Simulation summary

pristine Mo(110), surface Mo atom (bonded to 10 Mo, and to 2 C and Ni of the adsorbate; 0.1 Å above the adsorbate-free surface's top heavy atom; one of 2 alike) beside reacted NiCp2 (split into C10H9Ni (on Mo) and H (on Mo)), coverage 0.89 per nm²
functional: r²SCAN on r²SCAN+rVV10 geometries
remark: other products may be lower
ground-state Bader charge of Mo: 0.30 e
final-state partial charge on Mo from Bader analysis, including the charge of the core hole: -0.15 e
highest minus lowest initial-state Mo 3d5/2 core-level shift (CLS) among like atoms: 0.07 eV